Simulation summary

crystal & functional & valence offset (film less substrate) [eV] & conduction offset (film less substrate) [eV] \\
\hline
SiC (110) [F$\bar{4}$3m]/MgF$_2$ (110) junction & r²SCAN+rVV10 with HSE06 band edges & 5.64 & -1.77 \\
CaCl$_2$ (110)/SiO$_2$ (100) [I$\bar{4}$2d] junction & r²SCAN+rVV10 with HSE06 band edges & 1.64 & 0.86 \\
SrTiO$_3$ (100)/MoSe$_2$ (0001) junction & r²SCAN+rVV10 with HSE06 band edges & -1.41 & 0.53 \\
ZnTiO$_3$ (0001)/cubic BN (111)B junction & r²SCAN+rVV10 with HSE06 band edges & -2.54 & -3.58 \\
Mg$_2$NF (001)/BaMgF$_4$ (010) junction & r²SCAN+rVV10 with HSE06 band edges & 5.34 & -0.45 \\
WSe$_2$ (0001)/MgAl$_2$O$_4$ (111) junction & r²SCAN+rVV10 with HSE06 band edges & 0.50 & -5.36 \\
R-3m Ba2PCl(0001) on Fm-3m Li2S(111) & r²SCAN+rVV10 with HSE06 band edges & 1.03 & -1.48 \\
cubic GaN (100)/Cu$_2$CdGeTe$_4$ (001) junction & r²SCAN+rVV10 with HSE06 band edges & -2.43 & 0.05 \\